First-principles data

N on O's site near the interface of amorphous SiO2 on amorphous InGaZnO4, 3.0 Å into the amorphous InGaZnO4 from interface 1 by HSE06 hybrid DFT (remark: one site in one model; a metastable level; the glass itself may hold the carrier; includes a wider rearrangement of the stack; an unsure charge correction; its depth differs with its charge; this method missed its lab check) → trap energy E$_{T}$ − E$_{V}$ for the +7/+6 transition, with respect to the a-InGaZnO$_{4}$ valence band 1.74 eV, trap energy E$_{T}$ − E$_{V}$ for the +3/+2 transition, with respect to the a-InGaZnO$_{4}$ valence band 2.58 eV
near-interface Zn_Al in an a-Al$_{2}$O$_{3}$/a-InGaZnO$_{4}$ stack, 0.9 Å from interface 1 in a-Al$_{2}$O$_{3}$, coordinated by 4 O by HISS (remark: one site in one model; a metastable level in HSE06; includes a wider rearrangement of the stack; not converged with the cell's size; the same calculation in HSE06 missed its lab check) → trap energy E$_{T}$ − E$_{V}$ for the 0/-1 transition, with respect to the a-InGaZnO$_{4}$ valence band 1.21 eV
near-interface In_Hf in an a-HfO$_{2}$/a-InGaZnO$_{4}$ stack, 1.5 Å from interface 1 in a-HfO$_{2}$, coordinated by 6 O by HSE06 hybrid DFT (remark: one site in one model; includes a wider rearrangement of the stack; involves a charge at which the stack's own anions bond to each other; not converged with the cell's size; this method missed its lab check) → trap energy E$_{T}$ − E$_{V}$ for the +1/-1 transition, with respect to the a-InGaZnO$_{4}$ valence band 1.72 eV, thermodynamic transition level (+1/-1), energy below the conduction band minimum of amorphous InGaZnO$_{4}$ 0.90 eV, trap energy E$_{T}$ − E$_{V}$ for the +1/-1 transition, with respect to the a-HfO$_{2}$ valence band 1.42 eV, thermodynamic transition level (+1/-1), energy below the conduction band minimum of amorphous HfO$_{2}$ 4.14 eV